Computed values

Within ωB97M(2)//PBE0-D3(BJ), the gas-phase reaction Mn(EtCp)2 + HF → Mn(EtCp)F + EtCpH (remark: not checked against measurements; a ground state's spin is unsure; the products need a change of spin; the barrier from the reactants' complex may be much higher) is found to have an activation enthalpy at 298 K (one step, from separated reactants) of 150.5 kJ/mol.
the gas-phase reaction BH2(CF3) → BH + CHF3 was studied in ωB97M-V//PBE0-D3(BJ) (remark: not checked against measurements), where its activation enthalpy at 298 K (one step) equals 405.6 kJ/mol, its Gibbs energy of activation at 298 K and 1 bar (one step) equals 404 kJ/mol, its Gibbs energy of activation at 500 K and 1 bar (one step) equals 404 kJ/mol and its Gibbs energy of activation at 700 K and 1 bar (one step) equals 403 kJ/mol.
the gas-phase reaction Al(OEt)3 + H2S → Al(OEt)2(SH) + EtOH was studied in PBE0-D3(BJ) (remark: not checked against measurements; the saddle lies below the separated products; the reactants first form a complex; the barrier from the reactants' complex may be much higher), where its activation enthalpy at 298 K (one step, from separated reactants) equals -38.0 kJ/mol and its activation entropy at 298 K and 1 bar (one step, from separated reactants) equals -156 J/(mol K).
the gas-phase reaction SiFI3 → SiFI + I2 was studied in RPBE//PBE0-D3(BJ) (remark: the same calculation in ωB97M-V missed its lab check on main-group barriers), where its activation enthalpy at 298 K (one step) equals 263.0 kJ/mol.
the gas-phase reaction NbBr5 + NH3 → NbBr4(NH2) + HBr was studied in PBE0-D3(BJ) (remark: not checked against measurements; the barrier from the reactants' complex may be much higher), where its activation enthalpy at 298 K (one step, from separated reactants) equals 30.2 kJ/mol and its activation entropy at 298 K and 1 bar (one step, from separated reactants) equals -147 J/(mol K).
the homogeneous gas reaction WOF4 + NH3 → W(NH2)(OH)F4 (addition route) was studied in PW6B95-D3(BJ)//ωB97X-D3(BJ) (ωB97X-V for some structures) (remark: not checked against measurements), where its activation enthalpy at 298 K (from separated reactants, singlet path) equals 108.1 kJ/mol.
Within ωB97M-V//PBE0-D3(BJ), the gas-phase reaction AlH3(NMe3) + NH3 → AlH2(NH2)(NMe3) + H2 (remark: not checked against measurements; the barrier from the reactants' complex may be much higher) is found to have an activation enthalpy at 298 K (one step, from separated reactants) of 71.6 kJ/mol, a Gibbs energy of activation at 298 K and 1 bar (one step, from separated reactants) of 114 kJ/mol, a Gibbs energy of activation at 500 K and 1 bar (one step, from separated reactants) of 143 kJ/mol and a Gibbs energy of activation at 700 K and 1 bar (one step, from separated reactants) of 172 kJ/mol.
Within r2SCAN-D4//ωB97X-D3(BJ), the formation of RuH(NH2)(CO)4 from Ru(CO)4 and NH3 by gas-phase oxidative addition (remark: the same calculation in ωB97M-V missed its lab check on activation energies) is found to have an activation enthalpy at 298 K (from separated reactants, singlet path) of 70.0 kJ/mol.
the gas-phase reaction Si(NMe2)4 + H2O → Si(NMe2)3(OH) + HNMe2 was studied in CCSD(T)//PBE0-D3(BJ) (remark: not checked against measurements; the barrier from the reactants' complex may be much higher), where its activation enthalpy at 298 K (one step, from separated reactants) equals 102.3 kJ/mol.
Within ωB97M-V//PBE0-D3(BJ), the gas-phase reaction cyclo[C(CH(CH3)2)CH2CH2C(CH3)CHCH] → cyclo[C(C(CH3)2)CH2CHC(CH3)CHCH] + H2 (remark: this method missed its lab check on main-group barriers) is found to have an activation enthalpy at 298 K (one step) of 453.6 kJ/mol.
Within r2SCAN-D4//ωB97X-D3(BJ), the gas-phase ligand-exchange reaction RuF5 + Si2H6 → RuHF4 + SiH3SiH2F (remark: not checked against measurements) is found to have an activation enthalpy at 298 K (from separated reactants, quartet path) of -59.1 kJ/mol.
Within rev-vdW-DF2//PBE0-D3(BJ), the gas-phase reaction CH3CH(CH3)OH → CH3CHCH2 + H2O (remark: the same calculation in ωB97M-V missed its lab check on main-group barriers) is found to have an activation enthalpy at 298 K (one step) of 229.7 kJ/mol.
the gas-phase reaction HfCp2Cl2 + Si(OH)2(OSiH3)2 → Hf(OSi(OH)(OSiH3)2)CpCl2 + CpH (second reactant: a molecular model of a geminal silanol; surface modeled: silica) was studied in ωB97M-V//ωB97X-D3(BJ) (remark: not checked against measurements), where its activation enthalpy at 298 K (from separated reactants, singlet path) equals 38.2 kJ/mol.
Within PBE0-D3(BJ)//ωB97X-D3(BJ), the gas-phase insertion Ti(CH3)Cl3 + SiH2 → Ti(SiH2CH3)Cl3 (remark: the same calculation in ωB97M-V missed its lab check on activation energies) is found to have an activation enthalpy at 298 K (from separated reactants, singlet path) of -11.1 kJ/mol.
the gas-phase oxidative addition Ir(acac)(cod) + NH3 → IrH(acac)(NH2)(cod) (acac: acetylacetonate, cod: 1,5-cyclooctadiene) was studied in PW6B95-D3(BJ)//ωB97X-D3(BJ) (remark: the same calculation in ωB97M-V missed its lab check on activation energies), where its activation enthalpy at 298 K (from separated reactants, singlet path) equals 146.0 kJ/mol.
Within CCSD(T)//PBE0-D3(BJ), the gas-phase reaction Ti(nPr)(NMe2)3 → TiH(NMe2)3 + propene (remark: not checked against measurements) is found to have an activation enthalpy at 298 K (one step) of 143.0 kJ/mol.
Within r2SCAN-D4//PBE0-D3(BJ), the gas-phase reaction RuHBr2 → RuBr + HBr (remark: not checked against measurements; the saddle lies below the separated products) is found to have an activation enthalpy at 298 K (one step) of 163.6 kJ/mol.
the gas-phase reaction Ru(tmm)(CO)2 + Si(OH)(NH2)3 → RuH(OSi(NH2)3)(tmm)(CO)2 (second reactant: a molecular model of a silanol on nitride; surface modeled: silicon nitride; tmm: trimethylenemethane) was studied in PBE0-D3(BJ)//ωB97X-D3(BJ) (remark: not checked against measurements), where its activation enthalpy at 298 K (from separated reactants, triplet path) equals 184.7 kJ/mol.
the formation of ZrCl3 and SiH3Cl from ZrCl4 and SiH3 via gas-phase abstraction was studied in r2SCAN-D4//ωB97X-D3(BJ) (remark: the same calculation in ωB97M-V missed its lab check on activation energies; the saddle lies below the separated products), where its activation enthalpy at 298 K (from separated reactants, doublet path) equals 10.8 kJ/mol.
the gas-phase reaction BH2OCH(CH2N(CH3)2)(CH3) → CH3N(CH3)CH2CHCH2 + BH2OH was studied in CCSD(T)//PBE0-D3(BJ) (remark: the same calculation in ωB97M-V missed its lab check on main-group barriers), where its activation enthalpy at 298 K (one step) equals 257.6 kJ/mol.
Within CCSD(T)//ωB97X-D3(BJ), the gas-phase reaction between SiH3N(CH3)2 and SiCl2 yielding the insertion product CH3N(CH3)SiH2SiHCl2 (remark: the same calculation in ωB97M-V missed its lab check on activation energies) is found to have an activation enthalpy at 298 K (from separated reactants, singlet path) of 32.9 kJ/mol.
Within CCSD(T)//ωB97X-D3(BJ), the gas-phase ligand-exchange reaction SiBr4 + BH3 → SiHBr3 + BH2Br (remark: not checked against measurements; its basis overbinds saddles with such heavy atoms, so the barrier is probably too low) is found to have an activation enthalpy at 298 K (from separated reactants, singlet path) of 59.9 kJ/mol.
Within PW6B95-D3(BJ)//ωB97X-D3(BJ), the bimolecular gas-phase abstraction step H + SnCl4 → SnCl3 + HCl (remark: the same calculation in ωB97M-V missed its lab check on activation energies) is found to have an activation enthalpy at 298 K (from separated reactants, doublet path) of 15.4 kJ/mol.
the gas-phase reaction MoH(NMe2)3 → Mo(NMe2)2 + HNMe2 was studied in ωB97M(2)//PBE0-D3(BJ) (remark: not checked against measurements; the saddle lies below the separated products; a ground state's spin is unsure; the products need a change of spin), where its activation enthalpy at 298 K (one step) equals 165.5 kJ/mol.
Within ωB97M-V//PBE0-D3(BJ), the gas-phase reaction Sc(N(CH3)2)3 → Sc(CH3NCH2)(N(CH3)2) + HN(CH3)2 (remark: this method missed its lab check on main-group barriers; the saddle lies below the separated products) is found to have an activation enthalpy at 298 K (one step) of 157.2 kJ/mol.
the formation of Ir(SiH3)2Cl(CO)3 from IrCl(CO)3 and Si2H6 by gas-phase oxidative addition was studied in r2SCAN-D4//ωB97X-D3(BJ) (remark: the same calculation in ωB97M-V missed its lab check on activation energies), where its activation enthalpy at 298 K (from separated reactants, singlet path) equals 34.8 kJ/mol.
the gas-phase protolysis Mo(CH2CHCH2)Cp(CO)2 + N2H4 → Mo(NH2NH)Cp(CO)2 + CH3CHCH2 was studied in r2SCAN-D4//ωB97X-D3(BJ) (remark: the same calculation in ωB97M-V missed its lab check on activation energies), where its activation enthalpy at 298 K (from separated reactants, singlet path) equals 78.6 kJ/mol.
the vapor-phase conversion of MoO2I2 and CO to MoOI2 and CO2 via oxygen transfer was studied in ωB97M-V//ωB97X-D3(BJ) (remark: this method missed its lab check on activation energies), where its activation enthalpy at 298 K (from separated reactants, singlet path) equals 125.1 kJ/mol.
the gas-phase reaction Mo(MeCp)(CO)(NO) + HOSiH2OSiH2OH → MoH(OSiH2OSiH2OH)(MeCp)(CO)(NO) (second reactant: a molecular model of a pair of neighbouring silanols; surface modeled: silica) was studied in PBE0-D3(BJ)//ωB97X-D3(BJ) (remark: not checked against measurements; a proton relay through the neighboring OH wasn't searched, and can be far lower), where its activation enthalpy at 298 K (from separated reactants, singlet path) equals -52.3 kJ/mol.
Within r2SCAN-D4//PBE0-D3(BJ), the gas-phase reaction Zn(nPr)Cl → ZnHCl + propene (remark: not checked against measurements) is found to have an activation enthalpy at 298 K (one step) of 191.3 kJ/mol.
Within ωB97M-V//ωB97X-D3(BJ), the gas-phase reaction HfCp2Cl2 + cyclo[NHSiH2NHSiH2] → Hf(cyclo[NSiH2NHSiH2])Cp2Cl + HCl (second reactant: a molecular model of a silazane ring of two Si; surface modeled: silicon nitride) (remark: not checked against measurements; the saddle lies below the separated products; a structure keeps a stray imaginary mode) is found to have an activation enthalpy at 298 K (from separated reactants, singlet path) of 29.3 kJ/mol.
the gas-phase insertion Pt(CH3)2(cod) + SiCl2 → Pt(SiCl2CH3)(CH3)(cod) (cod: 1,5-cyclooctadiene) was studied in ωB97M-V//ωB97X-D3(BJ) (remark: this method missed its lab check on activation energies), where its activation enthalpy at 298 K (from separated reactants, singlet path) equals -44.7 kJ/mol.